Calculated properties

formula  symmetry  case  method  remark  result
ordered Sc3Sn0.5Ge0.5S2  C2/m  -  PET-OMat-S (machine-learned potential)  -  V/N 19.4 Å3/atom
Mg2Ag5Cu  Pbam  neutral native magnesium interstitial, 32-site supercell, all Δμ = 0 relative to the elemental phases  AM05  doubtful: it includes the strain energy of another functional's geometry  defect formation enthalpy ΔH_f 1.48 eV
ordered Ge0.2Si0.8  I4_1/a  arsenic incorporated on the germanium sublattice, 1 out of 8  HSE06  doubtful: it includes the strain energy of another functional's geometry  substitution energy 0.64 eV
Zr2NbIn  P4/mmm  (110) face, thickness t = 5.0 Å  LDA (VWN)  -  near-Fermi-level density of states (DOS, window half-width ≈ 0.2 eV) 1.261 states/eV per atom
HfZrCoSi2  C2/m  neutral carbon at an interstitial site, 30-site supercell, all Δμ = 0 relative to the elemental phases  r²SCAN+rVV10  doubtful: it includes the strain energy of another functional's geometry  defect formation enthalpy ΔH_f 0.89 eV
YGeS  P4/nmm  (101) face, thickness t = 13.7 Å  PBEsol  -  electron work function 4.24 eV
TiMo2  I4/mmm  Hf substituting for Ti, 1 in 9  HSE06  doubtful: it includes the strain energy of another functional's geometry  substitution energy 0.30 eV
Ti2Sn  P6_3/mmc  -  r2SCAN  -  near-Fermi-level density of states (DOS, window half-width ≈ 0.4 eV) 0.774 states/eV per atom